compound & space group & system & theory & remark & surface energy per unit area [J/m2] \\
\hline
CuNiSc & I4mm & (110)-oriented surface, 4.5 Å film & PET-OMat-S (machine-learned potential) & - & 1.1 \\
MoHf5N6 & P-62m & (10-10)-oriented surface, 9.2 Å film & r²SCAN+SOC & doubtful: it includes the strain energy of another functional's geometry & 2.6 \\
RuMoNb6 & I4/mmm & (100)-oriented surface, 4.5 Å film & SevenNet-0 (machine-learned potential) & - & 2.2 \\
LaYAgAl & F-43m & (110) surface, 10.4 Å film & PET-OMAD-S (machine-learned potential) & - & 0.8 \\
Cr2Mg2O7 & C2/m & (110)-oriented surface, 9.9 Å film & r²SCAN+rVV10 & - & 0.8 \\
AuCuF6 & P21/c & (010) surface, 5.5 Å film & HSE06 & doubtful: it includes the strain energy of another functional's geometry & 0.0 \\
AmP & Fm-3m & (001) surface, 16.8 Å film & LDA & - & 1.0 \\
Ga3InN3As & Cm & (010)-oriented surface, 5.2 Å film & optB88-vdW & doubtful: it includes the strain energy of another functional's geometry & 0.8 \\
YGe3 & Cmcm & (100)-oriented surface, 6.0 Å film & r2SCAN & - & 1.3 \\
Pb3SSe2 & C2/c & (010) surface, 12.8 Å film & PBEsol & - & 0.4 \\
Y3MnAl3Si2 & P-62m & (10-10) surface, 17.7 Å film & PET-OMat-S (machine-learned potential) & not the ground state & 1.3 \\
WTa5 & P4/mmm & (110)-oriented surface, 9.2 Å film & HSE06 & doubtful: it includes the strain energy of another functional's geometry & 2.7 \\
TlAsTe2 & R3m & (11-20)-oriented surface, 8.3 Å film & optB88-vdW & doubtful: it includes the strain energy of another functional's geometry & 0.3 \\
Rb2NiBr5 & I4mm & (100) surface, 14.9 Å film & HSE06 & - & 0.1 \\
Be2Ru & P63/mmc & (10-10) surface, 3.7 Å film & HSE06 & doubtful: it includes the strain energy of another functional's geometry & 3.1 \\
AlNb2Ta & P4/mmm & (110)-oriented surface, 9.5 Å film & optPBE-vdW & doubtful: it includes the strain energy of another functional's geometry & 2.2 \\
IrFe5 & Cmmm & (100)-oriented surface, 8.1 Å film & HISS & doubtful: it includes the strain energy of another functional's geometry & 2.1 \\
Cu2Nb & P6/mmm & (11-20)-oriented surface, 4.2 Å film & r²SCAN+SOC & - & 2.2 \\
SnPb2STe2 & P3m1 & (11-20)-oriented surface, 11.0 Å film & PET-OMat-S (machine-learned potential) & - & 0.3 \\
Heusler SnNi2Nb & - & (110)-oriented surface, 10.8 Å film & r²SCAN+rVV10 & - & 1.8 \\
Sn2Au2CuAg & Immm & (001)-oriented surface, 6.8 Å film & PBEsol & - & 0.7 \\
Nb2MgS4 & Pnnm & (100)-oriented surface, 14.3 Å film & MACE-MPA-0 (machine-learned potential) & - & 1.2 \\
AlInO3 & Pnma & (100)-oriented surface, 7.9 Å film & HISS+SOC & doubtful: it includes the strain energy of another functional's geometry & 1.6 \\
Mn2GdSi2 & I4/mmm & (100)-oriented surface, 7.7 Å film & HSE03 & doubtful: it includes the strain energy of another functional's geometry & 1.6 \\